Within r2SCAN meta-GGA, Na2MoTcO6 (space group I4/m, tetragonal) is found to have a calculated band gap of 0.00 eV.